Q: What does MACE-MPA-0 (machine-learned potential) give for HfGeSi₂O₈ (Immm)?
A: The K0 is 237 GPa.

Q: What does DFT (PBE) give for MgZnGa₄O₈ (F4̄3m)?
A: The K0 is 165 GPa.

Q: What does PBE+D3(BJ)-ATM give for ordered Sc₀.₅In₀.₅N (P4/mmm)?
A: The K0 is 188 GPa.

Task: estimate the DFT (PBEsol) result for B2 cobalt monoaluminide (Pm3̄m).
Answer: K0 195 GPa
In experiments on it, the bulk modulus is 162 GPa (CsCl type).

Task: estimate the PET-OMat-S (machine-learned potential) result for CuPt-ordered GaP₀.₅As₀.₅ (R3m).
Answer: K0 66 GPa

Q: What does PET-OMat-S (machine-learned potential) give for Co₂Ni₂Ru (R3̄m) (remark: not the ground state)?
A: The K0 is 192 GPa.

Q: What does PET-OMat-S (machine-learned potential) give for Ti₃HfCN₃ (Amm2)?
A: The K0 is 252 GPa.

Q: What does r2SCAN meta-GGA give for B3 titanium(IV) carbide?
A: The K0 is 173 GPa.
Experiment gives TiC (NaCl structure, Fm-3m) a bulk modulus of 242 GPa (from elastic constants).